{"compound": "La2AsBi", "space_group": "#166", "method": "MACE-MPA-0 (machine-learned potential)", "Hill shear modulus [GPa]": 32.12, "Young's modulus E in the Hill approximation [GPa]": 79.73, "elastic stiffness c11 [GPa]": 89.27, "elastic stiffness c12 [GPa]": 26.22, "elastic stiffness c13 [GPa]": 36.96, "elastic stiffness c33 [GPa]": 83.19}
{"compound": "ZnCdSrSi2", "space_group": "#119", "method": "SevenNet-l3i5 (machine-learned potential)", "Hill shear modulus [GPa]": 14.35, "Young's modulus E in the Hill approximation [GPa]": 39.43, "elastic stiffness c11 [GPa]": 66.80, "elastic stiffness c12 [GPa]": 33.94, "elastic stiffness c13 [GPa]": 46.80, "elastic stiffness c33 [GPa]": 97.40}
{"compound": "Al7Ag", "space_group": "#65", "method": "PET-OMAD-S (machine-learned potential)", "Hill shear modulus [GPa]": 30.12, "Young's modulus E in the Hill approximation [GPa]": 80.37, "ν (Hill average)": 0.334, "speed of sound (longitudinal, polycrystalline) [km/s]": 5.660, "S-wave velocity of the polycrystalline material [km/s]": 2.826, "Debye temperature from elastic wave velocities [K]": 372.1}
{"compound": "RuZrHf2N4", "space_group": "#99", "method": "PET-OMat-S (machine-learned potential)", "Hill shear modulus [GPa]": 125.4, "Young's modulus E in the Hill approximation [GPa]": 320.9, "elastic stiffness c11 [GPa]": 405.6, "elastic stiffness c12 [GPa]": 190.3, "elastic stiffness c13 [GPa]": 142.0, "elastic stiffness c33 [GPa]": 420.9}
{"compound": "AgK5O2S", "space_group": "#123", "method": "GGA-PBEsol", "Hill shear modulus [GPa]": 12.18, "Young's modulus E in the Hill approximation [GPa]": 31.76, "elastic stiffness c11 [GPa]": 50.16, "elastic stiffness c12 [GPa]": 7.67, "elastic stiffness c13 [GPa]": 15.72}
{"compound": "Cd3Hg3S2Se4", "space_group": "P3m1", "method": "GGA-PBEsol", "Hill shear modulus [GPa]": 14.64, "Young's modulus E in the Hill approximation [GPa]": 40.27, "elastic stiffness c11 [GPa]": 74.30, "elastic stiffness c12 [GPa]": 46.85, "elastic stiffness c13 [GPa]": 39.10, "elastic stiffness c33 [GPa]": 85.53}
{"compound": "orthorhombic FeS2", "system": "at 8 gigapascals", "method": "PET-OMAD-S (machine-learned potential)", "Hill shear modulus [GPa]": 134.2, "Young's modulus E in the Hill approximation [GPa]": 325.0, "ν (Hill average)": 0.211, "speed of sound (longitudinal, polycrystalline) [km/s]": 8.277, "S-wave velocity of the polycrystalline material [km/s]": 5.010, "Debye temperature from elastic wave velocities [K]": 711.9, "measured": "FeS2 (pyrite, Pa-3) at ambient pressure: shear modulus = 132.5 GPa, Young's modulus = 286.8 GPa (298 K, average value), Poisson's ratio = 0.137, longitudinal speed of sound = 8000 m/s, or 8 km/s (average velocity for the mineral), transverse speed of sound = 5030 m/s, Debye temperature = 645 K (calorimetric)"}
{"compound": "GaAlCaTe4", "space_group": "#40", "method": "PET-OMat-S (machine-learned potential)", "Hill shear modulus [GPa]": 11.61, "Young's modulus E in the Hill approximation [GPa]": 30.02, "maximum phonon frequency at Γ (simulation cell) [cm⁻¹]": 319.5, "mixing enthalpy with respect to Cccm CaAl2Te4 and Cccm CaGa2Te4 [meV atom⁻¹]": 0.518, "ν (Hill average)": 0.293, "speed of sound (longitudinal, polycrystalline) [km/s]": 2.891}